{"compound": "CdZnO₂", "space_group": "Pmmm, #47", "method": "rev-vdW-DF2", "formation enthalpy [eV atom⁻¹]": -1.04}
{"compound": "EuB₂Se₄", "space_group": "R3̄, #148", "method": "PBE+U", "formation enthalpy [eV atom⁻¹]": -0.90}
{"compound": "WNbSe₂Te₂", "space_group": "P3m1, #156", "method": "PBE+D3(BJ)", "formation enthalpy [eV atom⁻¹]": -0.45}
{"compound": "Hf₃Si₃C₄Ge₂", "space_group": "P3m1, #156", "method": "rev-vdW-DF2", "formation enthalpy [eV atom⁻¹]": 0.00}
{"compound": "Al₄As₃Sb", "space_group": "Pmm2, #25", "method": "PBE", "formation enthalpy [eV atom⁻¹]": -0.39}
{"compound": "Hf5ZrC2N4", "space_group": "P-3m1", "method": "PW91", "remark": "doubtful: it includes the strain energy of another functional's geometry", "formation enthalpy [eV atom⁻¹]": -1.52}
{"compound": "Cr₂SbCl", "space_group": "R3̄m, #166", "method": "PBEsol", "formation enthalpy [eV atom⁻¹]": 0.20}
{"compound": "Ga₂Al₃BN₆", "space_group": "P3m1, #156", "method": "PBE", "formation enthalpy [eV atom⁻¹]": -0.87}
{"compound": "Hg3S2Se", "space_group": "I-4m2", "method": "LDA", "formation enthalpy [eV atom⁻¹]": -0.25}
{"compound": "Pb₂NbZrO₆", "space_group": "Fm3̄m, #225", "method": "MACE-MPA-0 (machine-learned potential)", "formation enthalpy [eV atom⁻¹]": -2.31}
{"compound": "LiHS", "space_group": "Ama2, #40", "experiment": "LiHS (phase not stated): formation enthalpy = -254.4 kJ/mol", "method": "SevenNet-0 (machine-learned potential)", "formation enthalpy [eV atom⁻¹]": -0.79}
{"compound": "InGaAlP3", "space_group": "P3m1", "system": "P3m1 order with 17% unlike pairs", "method": "PBE+D3(BJ)", "remark": "doubtful: it includes the strain energy of another functional's geometry", "formation enthalpy [eV atom⁻¹]": -0.35}
{"compound": "Ba₃Cd₃SiGe₂", "space_group": "R32, #155", "method": "SevenNet-0 (machine-learned potential)", "formation enthalpy [eV atom⁻¹]": -0.48}
{"compound": "TiWN₂", "space_group": "P6̄m2, #187", "method": "LDA", "remark": "doubtful: it includes the strain energy of another functional's geometry", "formation enthalpy [eV atom⁻¹]": -1.47}
{"compound": "GdB₅C", "space_group": "P4mm, #99", "method": "MACE-MPA-0 (machine-learned potential)", "formation enthalpy [eV atom⁻¹]": -0.37}
{"compound": "Ge₂Sc₂Te₅", "space_group": "P3̄m1, #164", "method": "r2SCAN+rVV10", "formation enthalpy [eV atom⁻¹]": -0.77}
{"compound": "Cd6Se5Te", "space_group": "Cm", "method": "PET-MAD-S 1.6 (machine-learned potential)", "formation enthalpy [eV atom⁻¹]": -0.73}
{"compound": "CuZnO₂", "space_group": "P6̄m2, #187", "method": "PBE", "formation enthalpy [eV atom⁻¹]": -0.89}
{"compound": "Mo2Si3Ge", "space_group": "Amm2", "method": "PBEsol", "formation enthalpy [eV atom⁻¹]": -0.49}
{"compound": "PdSeS", "space_group": "Pca2₁, #29", "method": "PBE", "remark": "doubtful: it includes the strain energy of another functional's geometry", "formation enthalpy [eV atom⁻¹]": -0.25}
{"compound": "PtCu4Al2", "space_group": "R3m", "method": "TPSS", "remark": "doubtful: it includes the strain energy of another functional's geometry", "formation enthalpy [eV atom⁻¹]": -0.06}
{"compound": "GePb4C", "space_group": "P3m1", "method": "r2SCAN", "formation enthalpy [eV atom⁻¹]": 0.53}
{"compound": "LaYGa₂O₆", "space_group": "P4/mmm, #123", "method": "PBEsol", "formation enthalpy [eV atom⁻¹]": -2.63}
{"compound": "In6AlGaS8", "space_group": "Amm2", "method": "MACE-MPA-0 (machine-learned potential)", "formation enthalpy [eV atom⁻¹]": -0.56}